CoVSe2 (P-4m2, No. 115) by r²SCAN+rVV10 → theoretical whole band gap of the insulating spin 1.07 eV
Cu2RuCl6 (R-3, No. 148) by r²SCAN+rVV10 → theoretical whole band gap of the insulating spin 2.04 eV